When trigonal Na2IrN in P3_112, No. 151 is calculated with r²SCAN, the net magnetic moment μ is 0.00 μB/atom. We ran r2SCAN+rVV10 on tetragonal GaSn3 in I-42d, No. 122 and found that its net magnetic moment μ is 0.00 μB/atom. When orthorhombic SrCe2O4 in Pnma, No. 62 is calculated with r²SCAN (remark: the magnetic order is undecided), the net magnetic moment μ is 0.29 μB/atom. We ran r2SCAN+rVV10 on Li2CdAl4Te8 in C2 and found that its net magnetic moment μ is 0.00 μB/atom. When orthorhombic Pt2RhSi in Cmcm, No. 63 is calculated with r²SCAN, the net magnetic moment μ is 0.00 μB/atom. We ran r²SCAN on triclinic CuHgBe2InTe5 in P1, No. 1 and found that its net magnetic moment μ is 0.00 μB/atom. We ran r²SCAN on Mn2Si in Cmcm and found that its net magnetic moment μ is 1.61 μB/atom. We ran r²SCAN on tetragonal Sc10RuRhPd6CuHg in P4/nmm, No. 129 and found that its net magnetic moment μ is 0.04 μB/atom. When orthorhombic MnNi2Pt3 in Pmmm, No. 47 is calculated with r²SCAN (remark: the magnetic order is undecided), the net magnetic moment μ is 1.10 μB/atom. We ran r²SCAN on monoclinic Mg2ZnO3 in C2/m, No. 12 and found that its net magnetic moment μ is 0.00 μB/atom. When tetragonal La7GaN4 in P4/mmm, No. 123 is calculated with r²SCAN, the net magnetic moment μ is 0.00 μB/atom. When orthorhombic La2Cu2O5 in Pbam, No. 55 is calculated with r2SCAN+U, the net magnetic moment μ is 0.00 μB/atom.